DFT results

With r2SCAN+rVV10, we obtain for layered LiNbO2(0001) deposited on orthorhombic Si2CN4(100) a work of separation of 0.740 J/m², a shortest distance across of 1.95 Å and an interface dipole of -3.05 eV.

Calculations on NaCl-type LaBi(100) deposited on rhombohedral Ni3S2(10-11) with r2SCAN+rVV10 yield a work of separation of 1.12 J/m², a shortest distance across of 2.71 Å and a contact potential of -0.957 eV.

Calculations on cubic KBr(110) deposited on orthorhombic Zn2SnO4(001) [spinel (100)] with r2SCAN+rVV10 yield a work of separation of 0.509 J/m², a shortest distance across of 2.43 Å and an interface dipole of -1.37 eV.

Calculations on hexagonal MoP(10-10) deposited on tetragonal ZnF2(110) with r2SCAN+rVV10 (remark: this method failed a lab check: work of separation) yield a work of separation of 0.446 J/m².

With r2SCAN+rVV10, we obtain for rhombohedral CaPdF6(01-12) deposited on α-SeO2(100) a work of separation of 0.484 J/m², a shortest distance across of 2.31 Å and an interface dipole of 0.262 eV.

With r2SCAN+rVV10, we obtain for trigonal Se(10-10) deposited on orthorhombic InGaN2(010) [wurtzite (10-10)] a work of separation of 1.09 J/m², a shortest distance across of 1.88 Å and an interface dipole of 0.675 eV.

With r2SCAN+rVV10, we obtain for P63/mmc Mg(0001) on C2/m Sr2Ru3O10(100) a work of separation of 4.18 J/m², a shortest distance across of 1.89 Å and a contact potential of -0.252 eV.

With r2SCAN+rVV10, we obtain for orthorhombic IrGe(011) deposited on fcc Cu(111), coincidence cell 3 a work of separation of 2.73 J/m², a shortest distance across of 2.27 Å and a contact potential of -0.180 eV.

With r2SCAN+rVV10, we obtain for face-centered cubic Ag(111) deposited on rhombohedral MnTiO3(0001) (remark: this method failed a lab check: work of separation) a work of separation of 1.05 J/m².

Calculations on Pnma TiSi(110) on C2/m CoGe(100) with r2SCAN+rVV10 yield a work of separation of 3.53 J/m², a shortest distance across of 2.33 Å and a contact potential of -0.616 eV.

Calculations on cubic LaPd3(100) deposited on β-MoTe2(001) with r2SCAN+rVV10 yield a work of separation of 1.46 J/m², a shortest distance across of 2.57 Å and a contact potential of 0.0368 eV.

With r2SCAN+rVV10, we obtain for hexagonal Ta2AlC(0001) deposited on cubic LuRh2(111) a work of separation of 5.59 J/m², a shortest distance across of 2.64 Å and a contact potential of -0.0485 eV.

Calculations on P63/mmc Cr2AlC(0001) on P63/mmc V2GaC(0001), fit 2 with r2SCAN+rVV10 yield a work of separation of 6.38 J/m², a shortest distance across of 2.69 Å and a contact potential of -0.238 eV.

Calculations on P-6m2 MoP(0001) on Cmcm KCuO2(110) with r2SCAN+rVV10 (remark: this method failed a lab check: work of separation) yield a work of separation of 3.81 J/m².

Calculations on D03 Fe3Si(110) deposited on face-centered cubic Au(110) with r2SCAN+rVV10 yield a work of separation of 3.07 J/m², a shortest distance across of 2.49 Å and a contact potential of -0.290 eV.

With r2SCAN+rVV10, we obtain for bct In(110) deposited on cementite-type Cr3C(001) a work of separation of 3.00 J/m², a shortest distance across of 2.65 Å and a contact potential of -0.285 eV.

Calculations on Fm-3m Cu(111) on P-4m2 CdZnTe2(100) [zincblende (110)] with r2SCAN+rVV10 (remark: this method failed a lab check: work of separation) yield a work of separation of 1.23 J/m².

Calculations on hexagonal LaGa2(10-12) deposited on cubic TaN(100) with r2SCAN+rVV10 yield a work of separation of 1.78 J/m², a shortest distance across of 2.15 Å and a contact potential of 0.867 eV.

Calculations on cubic Cu3NbS4(110) deposited on corundum-type Cr2O3(01-12) with r2SCAN+rVV10 yield a work of separation of 0.829 J/m², a shortest distance across of 1.90 Å and an interface dipole of 0.621 eV.

Calculations on rhombohedral Sb2Te3(0001) deposited on orthorhombic SrH2(001) with r2SCAN+rVV10 yield a work of separation of 0.332 J/m², a shortest distance across of 2.78 Å and an interface dipole of 0.466 eV.

Calculations on trigonal MgBe2N2(0001) deposited on ferroelectric orthorhombic HfO2(210) with r2SCAN+rVV10 yield a work of separation of 1.38 J/m², a shortest distance across of 1.59 Å and an interface dipole of -0.909 eV.

Calculations on cubic TiRu(110) deposited on cubic ZrO2(111) with r2SCAN+rVV10 (remark: this method failed a lab check: work of separation) yield a work of separation of 2.21 J/m².

Calculations on the interface between Ag(001) and Nb-terminated Nb2AlC(0001) (211 MAX structure) with r2SCAN+rVV10 yield a work of separation of 3.42 J/m², a work of adhesion (at most twice the metal's surface energy) of 2.59 J/m², a contact angle of 0 degrees and a spacing of 2.38 Å.

Calculations on chalcopyrite-type ZnSnSb2(110) deposited on cubic ScPdSb(110) with r2SCAN+rVV10 yield a work of separation of 1.83 J/m², a shortest distance across of 2.68 Å and an interface dipole of 0.200 eV.